DFT results

compound & symmetry & system & theory & remark & result \\
\hline
InCuSiTe4 & I-4 & - & PBEsol & doubtful & mean clamped-ion dielectric constant 11.91; static refractive index n(0) averaged over directions 3.452 \\
Zn3CdS4 & R3m & - & r2SCAN+D3(BJ)-ATM & - & mean clamped-ion dielectric constant 5.454; static refractive index n(0) averaged over directions 2.336; Δn (n_e − n_o) 0.041 \\
Cd2Be2STe3 & P-4m2 & in the unit cell of Be2Zn2STe3 & PBEsol & doubtful & mean clamped-ion dielectric constant 8.629; static refractive index n(0) averaged over directions 2.938 \\
ZnMgSSe & Cc & - & PBEsol & - & mean clamped-ion dielectric constant 5.464; static refractive index n(0) averaged over directions 2.337 \\
BaVBiO6 & P312 & - & PBEsol+U & doubtful & mean clamped-ion dielectric constant 5.463; static refractive index n(0) averaged over directions 2.337 \\
AlNaCs2Br3F3 & Fmm2 & - & PBEsol & - & mean clamped-ion dielectric constant 2.707; static refractive index n(0) averaged over directions 1.645 \\
SrBaCl4 & R-3m & - & LDA & - & mean clamped-ion dielectric constant 3.006; static refractive index n(0) averaged over directions 1.734; Δn (n_e − n_o) 0.001 \\
Zn2HfSnO6 & P21/c & - & PBEsol & - & mean clamped-ion dielectric constant 4.997; static refractive index n(0) averaged over directions 2.235 \\